Calculated properties

amorphous 3:2:1 indium-gallium-zinc oxide, O atom (bonded to 3 In and 1 Ga; 2.56 Å from the defect) at an O vacancy with one H 2.3 Å away (charge -1; as H on metal; the missing O was bonded to 2 In and 2 Ga; the metals nearest to the vacant site are In at 1.8 Å, Ga at 2.2 Å, In at 2.4 Å, Ga at 2.4 Å and In at 2.8 Å) / DFT-r2SCAN (remark: not checked against measurements; a learned potential made the glass; metals trap two of the electrons, and in HSE06 such forms are almost never as stable as charge +1; without the cell's charged background, about 0.2 eV higher per unit of positive charge; with the core hole its sign may differ) / initial-state chemical shift of the O 1s binding energy from its mean in the defect-free film -0.02 eV / defect-induced initial-state shift in the O 1s binding energy of the same atom -0.22 eV
short-circuited Pt(001)/BaTiO3(001)/Pt(001) capacitor with a tetragonal P4mm film, 17 cation planes thick, ending in TiO2, fcc Pt strained to fit the film, abrupt single-domain model, with Nb in place of all the outermost cations at its top interface, polarized toward the top interface, reached by spontaneous reversal from the opposite polarity, at the interface that the polarization points away from / r2SCAN+rVV10 (remark: not checked against measurements) / distance along the interface normal from the film's last cations to the 1st electrode layer 2.17 angstrom / interface-plane rumpling on the electrode side 0.02 angstrom / total Bader charge in the interface-side half of the electrode slab 0.47 e/nm² / mean Bader charge q_Bader of the film's outermost O -1.14 e / height of the film's outermost O atom relative to its last cation plane 0.06 angstrom
one adsorbed Ni atom on an Rh(100) substrate / r2SCAN+rVV10 (remark: the program warned about an electronic state) / energy change on exchange with a top-layer atom 0.329 eV
non-crystalline SiO2 with 1 mol of OH per 6 mol of Si (simulation cell Si36O75H6), reaction Si-OH + CH3OH → Si-OCH3 + H2O of one molecule with one Si-OH bond, one typical bond, r(Si–O) = 1.61 Å, CN(attacked Si) = 4 O, CN(leaving O) = 1 H + 1 Si, θ at O = 127° relative to the bond / r2SCAN+rVV10 (remark: barely checked against measurements; the glass is a bond-switching model; probably about 0.2 eV too low, to judge by coupled cluster on molecules; the highest of 2 saddles; a higher saddle may lie on the way) / barrier height ΔE‡ relative to the infinitely separated molecule and glass 0.99 eV / Ea (from the molecule's lowest state next to the bond) 1.54 eV
m-HfO2(001), bare and reconstructed, then with O replaced by 2 Cl at 2.8 per nm², recoil ejection of HfCl from the surface, outward normal kick, whole HfCl moiety with shared ligands, anchored by 5 Hf-O, 1 Hf-Cl and 1 Cl-Hf bonds, Hf 3.62 Å below the highest atom, 1.06 nm² cell, 0 K / DFT-r2SCAN (remark: not checked against measurements) / unrelaxed removal energy of neutral HfCl (all atoms fixed) 20.99 eV
silicon dangling bond with three oxygen back bonds near the interface between SiO2 and Si(001) (model 2), 2.6 Å into the amorphous SiO2 from interface 1, total charge 0, reaction: Si-H + H2S → Si-SH + H2 / HSE06 + transition-state theory with a kT/h prefactor (remark: one path at one site in one model; more than one step, with one saddle converged; not checked against measurements) / log10 of the ZPE-corrected forward rate constant in s⁻¹ at 125 °C -17.5 / log10 of the ZPE-corrected forward rate constant in s⁻¹ at 400 °C -4.9 / log10 of the backward rate constant in s⁻¹, including ZPE correction, at 125 °C -16.2 / log10 of the backward rate constant in s⁻¹, including ZPE correction, at 400 °C -4.1
O3 on the bare ruthenium (10-10) surface, molecular adsorption, coverage 1.09 nm⁻² / r2SCAN+rVV10 (remark: at best metastable, as a reacted form is lower in r2SCAN+rVV10) / surface deformation energy 0.20 eV / E(adsorbate in adsorbed geometry) − E(relaxed free adsorbate) 0.90 eV / interaction energy of the deformed adsorbate and surface -5.30 eV / nonlocal vdW term of the adsorption energy -0.21 eV / zero-point energy change upon adsorption (ΔZPE) 0.00 eV / highest harmonic wavenumber of the adsorbate 824 cm⁻¹
gaseous TeHCl, name: chlorohydridotellurium / binary-encounter-Bethe (BEB) theory on G0W0 levels//ωB97X-D3(BJ) (remark: this method missed its lab check) / maximum total ionisation cross section by electron impact 9.41 Å²
hexagonal lanthana, defect pair of substitutional Zr on the La site and substitutional N on the O site (Zr(La)–N(O)), charge +1, spin 1/2, on the O site with 6 La at a mean 2.73 Å, about C1 symmetry, nucleus: N with 1 Zr at 2.34 Å, 5 La at 2.64 to 3.26 Å and 1 O at 2.65 Å, part of the defect and with the most spin / DFT-HSE06 (remark: this charge is never the stable one) / integrated p spin density inside the atomic PAW sphere 0.521 electrons
reaction Ni(dmap)2* → Ni(CH3N(CH3)CH2C(CH3)O)(dmap)* + H* on Ni/Si-terminated NiSi(111) precovered with 2.6 H per nm², 1.54 nm² cell, dmap: 1-dimethylamino-2-propoxide / harmonic transition-state theory on RPBE//rev-vdW-DF2 (remark: the layer rearranges into a higher form than its reference, and a lower one may exist; may be too fast, as any rise to the separated fragments isn't counted) / log10 of the forward rate constant in s⁻¹ at 200 °C -6.6 / log10 of the forward rate constant in s⁻¹ at 300 °C -3.2 / log10 of the forward rate constant in s⁻¹ at 400 °C -0.8 / log10 of the reactive uptake coefficient at 300 °C, excluding site blocking by the layer -5.0
the gas-phase ion-pair formation e⁻ + HfCl3(hmds) → HfCl3⁻ + hmds⁺ (rearranged) + e⁻, hmds: bis(trimethylsilyl)amido / B2GP-PLYP-D3(BJ)//ωB97X-D3(BJ) (remark: not checked against measurements) / thermodynamic energy threshold E_thr at 0 K 9.50 eV
amorphous 1:3:6 indium-gallium-zinc oxide, Ga atom (bonded to 4 O at 1.79 to 1.89 Å), quenched sample no. 6, free of defects / HSE06 on r2SCAN geometries (remark: such values missed their lab check; a learned potential made the glass) / gallium-71 quadrupolar coupling C_Q 17.1 MHz
amorphous 1:4:1 indium-gallium-zinc oxide, O atom (bonded to 3 Ga; 3.46 Å from the defect) at an O vacancy (charge +2; the missing O was bonded to 2 Ga and 1 Zn; nearest metals Ga at 1.6 Å, Ga at 2.4 Å, Zn at 2.7 Å, Ga at 3.0 Å and Ga at 3.5 Å) / DFT-r2SCAN (remark: such values missed their lab check; a learned potential made the glass; includes a lasting rearrangement of the glass) / oxygen-17 quadrupolar coupling C_Q 6.07 MHz / quadrupolar asymmetry parameter ηQ 0.32
Mg on Hf's site near the interface of monoclinic HfO2(001) on amorphous SiO2, in monoclinic HfO2, 1.2 Å from interface 2, at a 7-O coordinated site / DFT-HSE06 (remark: one site in one model; shallow levels aren't counted; a charge that is stable in HSE06 wasn't tried in r2SCAN) / equilibrium defect charge state for EF at the monoclinic HfO2 VBM 2 e / equilibrium charge state q for EF at the monoclinic HfO2 CBM -2 e
β-Si3N4(0001) with NH2 and NH coverages of 6.0 and 6.0 nm⁻², band of the symmetric N-H stretch of weakly hydrogen-bonded NH2 bonded to Si (6 modes per cell) at the reacting site before the step N-H* + HfBr4 → N-HfBr3* + HBr, cell area 1.5 nm² / DFT-PBEsol / average interatomic distance in the bonds that stretch 1.023 angstrom
germanium (100)-(2×1) surface, dimer dangling bonds each saturated by one H, reaction Ge-H* + Zr(NMe2)4 → Ge-Zr(NMe2)3* + HNMe2 (ligand exchange on a hydrogen-ended surface), 1.28 nm² surface cell / transition-state theory on rev-vdW-DF2//r2SCAN+rVV10 (remark: not checked against measurements) / lg(k/s⁻¹), adsorbed state → TS, at 100 °C 10.6 / lg(k/s⁻¹), adsorbed state → TS, at 200 °C 11.1 / lg(k/s⁻¹), adsorbed state → TS, at 300 °C 11.4 / lg(k/s⁻¹), adsorbed state → TS, at 400 °C 11.5